We ran DD-r²SCANH with spin-orbit coupling on monoclinic Hg3Te2I2 (space group C2) and found that its excess of the smallest direct bandgap over the fundamental bandgap at the DD-r2SCANH level is 0.01 eV.
When tetragonal NbSe4 (space group P4/mcc) is calculated with DFT (r2SCAN), the cell volume per atom is 23 Å3/atom.
When monoclinic Nb2O5 (niobium(V) oxide) (space group P21/c) is calculated with DFT (r2SCAN), the compression modulus is 136 GPa.
When cubic Zn7Mo (space group Fm-3m) is calculated with phonons alone in r²SCAN, at 300 K, the mean free path of conduction electrons at 300 K with the r2SCAN meta-GGA is 11.1 nm.
We ran hybrid DFT (HSE06) on trigonal Al3O7P (space group P31m) and found that its calculated band-gap energy is 7.2 eV.
We ran DFT (r2SCAN) on Sc3Hf4Ir4Pt3Sb7 (space group R3m) and found that its enthalpy of formation is -1.1 eV atom⁻¹.
We ran DFT (r2SCAN) on monoclinic Ga2Ba6N6HI (space group Pm) and found that its enthalpy of formation is -0.8 eV atom⁻¹.
When orthorhombic Ga2MoTa8Hf (space group Cccm) is calculated with DFT (r2SCAN), the compression modulus is 188 GPa.